CH3 adsorbed on Ru(0001) precovered with 2,3-dimethylbutadiene at 1.3 molecules per nm², 1.59 nm² cell, dmbd: 2,3-dimethylbutadiene by RPBE//rev-vdW-DF2 (remark: the same calculation in rev-vdW-DF2 missed its lab check on clean surfaces; the clean surface's cell may differ in width) => coverage-induced change in adsorption energy from the clean surface (positive if weaker) 0.15 eV